When HfNi4Pd in F-43m is calculated with linear response in LDA, the highest Stoner factor is 0.74. We ran linear response in LDA on Y4BiTe3 in #221 and found that its highest Stoner factor is 0.33.